DFT results

With rev-vdW-DF2, we obtain for SiCl4 adsorbed on bare Mo(110) (coverage 0.89 per nm², intact) (remark: at best metastable, as a reacted form is lower in r2SCAN+rVV10) a shortest Cl-Mo bond length between adsorbate and surface of 2.71 Å.